Simulation summary

Calculations on the Cu(111) slab with a single Hf-for-Cu substitution at 2.1 Å depth with BEEF-vdW on rescaled rev-vdW-DF2 geometries (remark: the same calculation in rev-vdW-DF2 missed its lab check on pure metals) yield a substitution energy (Hf taken from solid Hf, Cu returned to solid Cu) of 0.25 eV and a segregation energy (from the like site 4.1 Å deep, negative if this site is favored) of -0.06 eV. Calculations on a surface Ru atom (bonded to 6 Al and 4 Ru, and to C of the adsorbate; 0.1 Å above the adsorbate-free surface's top heavy atom; one of 2 alike) beside reacted CF2 (split into CF (on Ru) and F (on Al)) on bare RuAl(110) (coverage 1.00 per nm²) with RPBE ΔSCF on r²SCAN+rVV10 geometries (remark: its lab check passed, but had no case like this; its calibration, in a metal, may not carry over; other products may be lower) yield a core-level Ru 3d5/2 binding energy (from the Fermi level, calibrated to one measured line) of 279.13 eV. Calculations on an O atom (bonded to 3 In and 1 Zn; 3.13 Å from the defect) at an O vacancy (charge +2; the missing O was bonded to 1 In, 1 Ga and 2 Zn; nearest metals Ga at 1.9 Å, In at 2.1 Å, Zn at 2.5 Å, Zn at 2.5 Å and In at 3.7 Å) in a-InGaZnO4 (cooling rate 3 K/ps) with LAK on r²SCAN geometries (remark: such values missed their lab check; a learned potential made the glass) yield a quadrupole coupling C_Q of ¹⁷O of 1.44 MHz. With DFT (r2SCAN), we obtain for O-deficient site (V_O) with 2 H added, close to the a-Al2O3/a-In3GaZn2O8 interface (in the amorphous Al2O3, 0.4 Å away from interface 2) (remark: one site in one model; a nearby site is lower; a lower state of another sort isn't counted; includes a wider rearrangement of the stack; a lower structure may be missing; the passivant doesn't stay bonded at the defect; the defect moves or rebonds away from this site; its depth differs with its charge; not checked against measurements) a binding energy (positive if bound) relative to 2 separate atoms of interstitial H 5.8 Å into the amorphous Al2O3 (Fermi level at the VBM of amorphous In3GaZn2O8) of -0.54 eV and a binding energy (positive if bound) relative to 2 separate atoms of interstitial H 5.8 Å into the amorphous Al2O3 (Fermi level at mid-gap of amorphous In3GaZn2O8) of -0.54 eV. Calculations on Hf-site In in monoclinic hafnium oxide in P21/c (defect charge of -1) with DFT (r2SCAN) (remark: such values missed their lab check) yield an initial-state O 1s binding-energy shift from the perfect crystal (one atom 2.1 Å from the defect's centre, the lower in value of 2 sorts there) of -0.45 eV, an initial-state O 1s binding-energy shift from the perfect crystal (one atom 2.1 Å from the defect's centre, the higher in value of 2 sorts there) of -0.39 eV, an initial-state O 1s binding-energy shift from the perfect crystal (one atom 2.2 Å from the defect's centre, the lower in value of 2 sorts there) of -0.47 eV, an initial-state O 1s binding-energy shift from the perfect crystal (one atom 2.2 Å from the defect's centre, the higher in value of 2 sorts there) of -0.28 eV, an initial-state O 1s binding-energy shift from the perfect crystal (one atom 2.3 Å from the defect's centre, the lower in value of 2 sorts there) of -0.44 eV and an initial-state O 1s binding-energy shift from the perfect crystal (one atom 2.3 Å from the defect's centre, the higher in value of 2 sorts there) of -0.28 eV. Calculations on the gas-phase dissociative ionization e⁻ + SiH2(OEt) → SiH2⁺ + OEt + 2 e⁻ with B2GP-PLYP-D3(BJ)//ωB97X-D3(BJ) (remark: not checked against measurements; a structure keeps a stray imaginary mode) yield a thermochemical threshold energy at 0 K of 12.71 eV. Calculations on Sr-site-substituted SrTiO3 in the perovskite structure (7 Ca per 8 f.u.) (one quasi-random cell, stress-free, space group Pm, pseudocubic axes a ≤ b ≤ c, single domain at 0 K and fixed strain) with r²SCAN+rVV10 with PBEsol's Born charges and ε∞ (remark: this method missed its lab check; a very soft mode makes the permittivity uncertain along one axis; functionals disagree over twofold along one direction; functionals disagree on how polar it is; the cell is polar, so this may be a frozen ferroelectric's response; omits the quantum motion that keeps real SrTiO3 non-polar) yield a lowest principal static permittivity of 260, a middle principal static permittivity of 343 and a highest principal static permittivity of 770. Calculations on gaseous MoO2 with PBE0-D3(BJ) yield a Mo-O distance (centre to ligand) of 1.682 Å, an intrinsic atomic orbital charge on the central Mo of 1.17 e and a Bader charge on the central Mo of 1.72 e. With DFT (r2SCAN), we obtain for an O atom (bonded to 2 In and 1 Zn; to 2 In and 2 Zn without the defect; 3.71 Å from the defect) at interstitial H (charge +1; as a hydroxyl; nearest metals Zn at 2.5 Å, Zn at 2.6 Å, In at 2.6 Å, In at 2.6 Å and In at 2.8 Å) in In-Ga-Zn oxide (amorphous, 5:1:6 metal atomic ratio) (remark: such values missed their lab check; a learned potential made the glass) a quadrupole coupling C_Q of ¹⁷O of 4.86 MHz and a field-gradient asymmetry η of 0.26. Calculations on Ru_3 cluster on the clean MgO(100) surface (most stable structure located, not reacted with the substrate) with DFT (PBEsol) (remark: the same calculation in r2SCAN+rVV10 missed its lab check) yield a binding energy per atom against isolated adatoms (positive if bound) of 2.14 eV, an energy to detach one atom as an isolated adatom of 3.30 eV, an energy per atom relative to the bulk metal of 3.95 eV and a binding energy per atom against free atoms (positive if bound) of 3.82 eV. Calculations on H in an interstitial position neighboring an O-site vacancy in θ-alumina (charge -1, at a 3-fold site of O, Cs symmetry, local vibrational mode: the highest of 3, an asymmetric Al-H-Al stretch) with HSE06 at r²SCAN's lattice yield a harmonic wavenumber of 2110 cm-1. Calculations on gaseous InCl2(OSiMe3)⁺ (doublet, cation of: dichloro(trimethylsiloxo)indium) with ωB97X-D3(BJ) yield a zero-point energy of 3.147 eV. With PBEsol ΔSCF on r²SCAN+rVV10 geometries, we obtain for a Cl atom (in Cl3Ta; bonded to Ta, and to Mo of the surface) of reacted TaCl5 (split into Cl3Ta (on Mo) and 2 × Cl (on Mo)) on pristine molybdenum (110) substrate (adsorbed at an areal density of 0.89/nm²) (remark: not checked against measurements; other products may be lower) a core-level Cl 2p3/2 binding-energy shift (relative to Cl bonded to Ta in gaseous TaCl5, the mean over its unlike such atoms, after adding the adsorbate-free surface's work function) of -1.85 eV. Calculations on an O atom (bonded to 1 In and 3 Ga; to 1 In and 2 Ga without the defect; 3.71 Å from the defect) at an O vacancy holding one H (charge +1; as H on metal; the missing O was bonded to 3 Ga; nearest metals Ga at 1.7 Å, Ga at 2.0 Å, Ga at 2.2 Å, Ga at 3.5 Å and Ga at 3.5 Å) in In-Ga-Zn oxide (amorphous, 1:3:2 metal atomic ratio) with LAK on r²SCAN geometries (remark: such values missed their lab check; a learned potential made the glass) yield a quadrupole coupling C_Q of ¹⁷O of 2.66 MHz. With scalar-relativistic r²SCAN, we obtain for an isolated neutral F–Mg atom pair (μ < 0 if Mg is δ−, lowest-energy electronic solution found) (remark: the basis may hold a barely bound electron too tightly) a dipole moment (0.125 Å apart) of -0.29 D. Calculations on Hf0.5Zr0.5O2 (Pca2₁) doped with Ti at 12.5% of the cation sublattice ((111) film, biaxial strain ε = 0%, one quasi-random cation arrangement in a Hf14Zr14Ti4O64 cell) with r²SCAN+rVV10 yield a volume per cation site of 32.92 Å³, a mean polar displacement of the anions from their fluorite sites of 0.276 Å and a mean in-plane stress (positive if tensile) of -0.2 GPa. With scalar-relativistic MP2, we obtain for an isolated neutral Y–Zr atom pair (lowest-energy state found, classical scattering from the repulsive branch, as a function of c.m. collision energy) (remark: not checked against measurements; far from CCSD(T), as second order isn't enough) a momentum-transfer cross section (at 100 eV) of 4.89 Å², a momentum-transfer cross section (at 300 eV) of 3.11 Å² and a momentum-transfer cross section (at 1000 eV) of 1.66 Å². With HSE06 on r²SCAN geometries, we obtain for an O atom (neighbours In at 2.10 Å (which has 4 O), In at 2.24 Å (6 O), In at 2.42 Å (6 O), In at 2.50 Å (6 O); 3.35 Å from the defect) at an O vacancy (charge +1; the missing O was bonded to 4 In; nearest metals In at 2.1 Å, In at 2.2 Å, In at 2.6 Å, In at 2.6 Å and In at 3.7 Å) in In-Ga-Zn oxide (amorphous, 3:1:1 metal atomic ratio) (remark: a learned potential made the glass; it may ionize in a larger cell; this form is never the stable one in HSE06) a net s spin on the atom (in its PAW sphere) of 0.005 electrons and a net p spin on the atom (in its PAW sphere) of 0.050 electrons. With HSE06 (partly with r²SCAN force constants) + T-matrix and Boltzmann transport, we obtain for C-site Ta in 3C-silicon carbide in F-43m (q = +3, Ta relaxed off-site to a vacancy–interstitial-like geometry, no electron–phonon scattering, defect density 1e20 cm⁻³) (remark: the same calculation in r2SCAN missed its lab check on dopants that give free carriers; the defect's scattering is probably a little low; may not be converged in the phonon mesh) a lattice thermal conductivity at 300 K (free paths limited by boundaries to 20 nm) of 23.3 W/(m K), a lattice thermal conductivity at 300 K (free paths limited by boundaries to 100 nm) of 39.8 W/(m K) and a lattice thermal conductivity at 300 K (free paths limited by boundaries to 1000 nm) of 54.0 W/(m K). Calculations on the reaction Ti(N(CH3)2)2Cl* + Al(CH3)3Cl* → Ti(N(CH3)2)2(CH3)Cl* + Al(CH3)2Cl* on Al-terminated Al3Ti(110) with harmonic transition-state theory on RPBE//rev-vdW-DF2 (remark: an adsorbate has partly split) yield a log10 of the backward rate constant in s⁻¹ (300 °C, per site at unit coverages) of 4.1. With hybrid DFT (HSE06), we obtain for Ga-site Cu in CuAu-I Ga0.5Al0.5As (ordered alloy) (remark: this method missed its lab check) a highest stable charge of 0.00 e and a lowest stable charge of -2 e. Calculations on a free-standing (001) film of 2 cation layers cut from polar orthorhombic (Pca21) Hf0.5Zr0.5O2 (polar axis c, Hf and Zr in alternate planes, bare, faces named by its polarization as cut) with HSE06 on r²SCAN+rVV10 geometries (remark: not checked against measurements; the film left that phase as it relaxed, and what it became depends on the search; the k-mesh can miss a band edge) yield an ionisation energy (polarization's positive face) of 8.23 eV, an ionisation energy (polarization's negative face) of 8.23 eV, an electron affinity (polarization's positive face) of 2.53 eV, an electron affinity (polarization's negative face) of 2.52 eV and a calculated band gap (counting any surface states) of 5.71 eV. With DFT (r2SCAN), we obtain for an O atom (bonded to 1 In and 2 Ga; 2.65 Å from the defect) at interstitial H (charge +1; as a hydroxyl; nearest metals Ga at 2.5 Å, In at 2.7 Å, Zn at 2.7 Å, In at 2.9 Å and Ga at 2.9 Å) in In-Ga-Zn oxide (amorphous, 1:2:1 metal atomic ratio) (remark: such values missed their lab check; a learned potential made the glass) a quadrupole coupling C_Q of ¹⁷O of 4.84 MHz and a field-gradient asymmetry η of 0.24. With r²SCAN-D4//ωB97X-D3(BJ), we obtain for the gas-phase reaction SiCl3(CH2CH2CH3) + Si(OCH3)(OSiH3)3 → SiCl2(OCH3)(CH2CH2CH3) + SiCl(OSiH3)3 (second reactant: a molecular model of a methoxy group; surface modeled: silica) (remark: not checked against measurements; part of the path wasn't followed, so the barrier may be higher) an activation enthalpy at 298 K (from separated reactants, singlet path) of 97.2 kJ/mol.